Calculated properties

Ti2Cr (I4/mmm)
functional: DFT (r2SCAN)
resistivity × MFP, worst axis: 25.8 ×10⁻¹⁶ Ω m²

lithium nickel platinum oxide Li3Ni2PtO6 (C2/m)
functional: r²SCAN+U
resistivity × MFP, worst axis: 41.1 ×10⁻¹⁶ Ω m²
transport spin polarization Pt: 100 %

strontium palladium silicide Sr2Pd6Si (R-3m)
functional: DFT (r2SCAN)
resistivity × MFP, worst axis: 28.8 ×10⁻¹⁶ Ω m²

WFe14Al intermetallic (P4/mmm)
functional: DFT (r2SCAN)
resistivity × MFP, worst axis: 18.6 ×10⁻¹⁶ Ω m²
transport spin polarization Pt: 27 %